Formula & Symmetry & Functional & Calculated band gap [eV] \\
\hline
Ta2CuPdAl2 & C2/m & mBEEF & 0.00 \\
ordered Mg$_{0.5}$Cd$_{0.25}$Zn$_{0.25}$Se & P$\bar{4}$m2, no. 115 & HSE & 2.63 \\